Calculations on an O vacancy near the interface of monoclinic HfO2(001) on amorphous SiO2 (0.2 Å into the monoclinic HfO2 from interface 1, at a site bonded to 2 Hf + 1 Si) with HISS (remark: one site in one model; the same calculation in HSE06 missed its lab check) yield an Et − EV (0/-1, m-HfO2) of 6.02 eV and an Et − EV (-1/-2, m-HfO2) of 6.29 eV.